Simulation summary

According to r2SCAN meta-GGA, orthorhombic CoLi2OSe (No. 51) has a total magnetic moment per atom of 0.00 Bohr magnetons per atom. According to r2SCAN meta-GGA, Ag3VO4 (I-42m) has a ρ_calc of 6.00 g cm⁻³, an energy relative to competing phases of 37 meV per atom and a cohesive energy (E_coh) of 4.31 eV/atom.